{"formula": "Ag2 Be1 S4 Ti1", "sg": "I4̄2m", "case": "-3% strain applied along the [100] axis", "xc": "PET-OMat-S (machine-learned potential)", "volume [A^3/atom]": 20.3}
{"formula": "hexagonal niobium diboride", "xc": "PET-OMAD-S (machine-learned potential)", "volume [A^3/atom]": 9.1}
{"formula": "CdAl4P4Te", "sg": "R3m", "case": "-2% uniaxial strain along [11-20]", "xc": "DFT (PBEsol)", "volume [A^3/atom]": 22.3}
{"formula": "Pt5 W1", "sg": "P6̄2m", "xc": "WC", "volume [A^3/atom]": 15.1}
{"formula": "Pt1 Si1 Ti1", "sg": "Pnma", "xc": "DFT (PBEsol)", "volume [A^3/atom]": 14.5}
{"formula": "Pt2 Sc1 Si2", "sg": "I4/mmm", "xc": "SevenNet-l3i5 (machine-learned potential)", "volume [A^3/atom]": 16.6}
{"formula": "HfNi6Ge", "sg": "P-6m2", "xc": "AM05", "volume [A^3/atom]": 11.7}
{"formula": "C2 Ga2 Mo3 Zr1", "sg": "P3m1", "xc": "r2SCAN meta-GGA", "volume [A^3/atom]": 14.0}